Simulation summary

## β-Si3N4(0001) terminated with 6.0 NH2 and 6.0 NH groups per nm², reaction N-SiH2(NEt2)* + NH2 → N-SiH2(NEtCHMe)* + NH3 (hydrogen abstraction by a radical; following N-H* + SiH2(NEt2)2 → N-SiH2(NEt2)* + HNEt2; the grafted Si is bonded to one NH of the surface), 1.50 nm² cell
r2SCAN+rVV10 results
remark: not checked against measurements; no other adsorption site was searched
energy change on reactant adsorption (adsorbed minus separated): -0.12 eV